Computed values

1. oxidative addition W(CO)5(g) + PH3(g) → WH(PH2)(CO)5(g): ωB97X-D3(BJ) (remark: a species has a lower, rearranged form) reaction entropy at 298 K and 1 bar -134.3 J/(mol K), zero-point contribution to the reaction enthalpy 3.0 kJ/mol
2. homogeneous gas-phase protolytic reaction between TaH3(CH3O)2 and H2 producing TaH4(CH3O) and CH3OH: ωB97X-D3(BJ) reaction entropy at 298 K and 1 bar 41.7 J/(mol K), zero-point contribution to the reaction enthalpy 14.7 kJ/mol
3. homogeneous gas-phase protolytic reaction between HfHCl3 and H2 producing HfH2Cl2 and HCl: ωB97X-D3(BJ) reaction entropy at 298 K and 1 bar 29.0 J/(mol K), zero-point contribution to the reaction enthalpy 3.6 kJ/mol
4. homogeneous gas-phase protolytic reaction between MoClF5 and HCl producing MoCl2F4 and HF: ωB97X-D3(BJ) reaction entropy at 298 K and 1 bar 3.1 J/(mol K), zero-point contribution to the reaction enthalpy 3.7 kJ/mol